{"formula": "amorphous InGaZnO4 of low density (4.75 g/cm³)", "case": "Ga atom (neighbours O at 1.81, 1.82 and 1.84 Å; nearest metal In at 3.03 Å; 2.0 Å from the defect) at an O vacancy (charge +1; the missing O was bonded to 2 In and 1 Ga; nearest metals In at 1.8 Å, Ga at 2.0 Å, Zn at 3.0 Å, In at 3.1 Å and Ga at 3.4 Å)", "xc": "HSE06 on r2SCAN geometries", "remark": "not checked against measurements; a learned potential made the glass; this method's Ga and In couplings were 30 to 70% too small in two measured radicals; the isotropic part lacks core polarization; this form is never the stable one in HSE06", "Fermi contact term of the ⁶⁹Ga nucleus [MHz]": 725, "principal ⁶⁹Ga hyperfine coupling constant of smallest magnitude [MHz]": 670, "⁶⁹Ga hyperfine principal value (intermediate in magnitude) [MHz]": 672, "gallium-69 principal hyperfine parameter A of largest magnitude [MHz]": 832}